According to r2SCAN ΔSCF on r2SCAN+rVV10 geometries, an F atom (bonded to Xe) of intact adsorbed XeF2 on clean monoclinic HfO2(001) slab (θ = 0.95 nm⁻²) (remark: its lab check passed, but had no case like this; the surface is metastable, as it has a lower form; at best metastable, as a reacted form is lower; less sure, as electrons probably drifted into a level that the hole pulls down) has a F 1s BE (vs. E_vac of the adsorbate-free surface, one-point calibration to experiment) of 690.55 eV.